First-principles data

trigonal barium strontium antimonide Ba2SrSb2 (P-3m1, no. 164) by r2SCAN+rVV10 -> calculated band gap Eg 0.5 eV
Mg3TiNi4 (P4/mmm), (110) surface, 4.2 Å film by HSE06 -> calculated band gap Eg 0.0 eV
rhombohedral Mo-Ru compound Mo2Ru5 (R-3m, no. 166), (11-20) surface plane, 6.7-Å-thick slab by LDA -> calculated band gap Eg 0.0 eV
orthorhombic potassium rubidium cobalt selenide KRbCo4Se4 (Cmmm, no. 65) by HSE12s -> calculated band gap Eg 0.0 eV